First-principles data

When neutral O in an interstitial position in Ta4Nb3VC8 in P2/m, monoclinic (32-atom cell) is calculated with r²SCAN, the maximum atomic displacement in the host lattice is 0.289 angstrom.

We ran HSE06 on neutral Cu in an interstitial position in FrRuF6 in R-3m, rhombohedral (24-atom cell) and found that its maximum atomic displacement in the host lattice is 0.372 angstrom.

We ran r²SCAN on the neutral Ag self-interstitial in AgAuS2 in C2/m, monoclinic (36-atom cell) and found that its maximum atomic displacement in the host lattice is 1.334 angstrom.

We ran r²SCAN on the neutral Cu self-interstitial in Y2Cu3InGa4 in P-4m2, tetragonal (30-atom cell) and found that its maximum atomic displacement in the host lattice is 0.723 angstrom.

We ran r²SCAN on the neutral Bi self-interstitial in Zr8Bi in I4/mmm, tetragonal (27-atom cell) and found that its maximum atomic displacement in the host lattice is 1.303 angstrom.

We ran r²SCAN on neutral O in an interstitial position in Au7In6Sb2 in P-3m1, trigonal (45-atom cell) and found that its maximum atomic displacement in the host lattice is 0.574 angstrom.

We ran r²SCAN on neutral Hf on the vanadium site in Hf5VC2N4 in P3m1, trigonal (48-atom cell) (remark: doubtful: the cells may differ in a second way, such as a distortion that only some of them made, so their differences needn't come from the stated change) and found that its maximum atomic displacement in the host lattice is 0.161 angstrom.

We ran r²SCAN on a neutral H interstitial in Al4GeSiO10 in Amm2 (48-atom cell) and found that its maximum atomic displacement in the host lattice is 0.272 angstrom.